DFT results

Formula  Symmetry  Theory  Remark  Highest zone-center phonon [cm-1]
Lu  P63/mmc, no. 194  PBE  without LO-TO splitting  121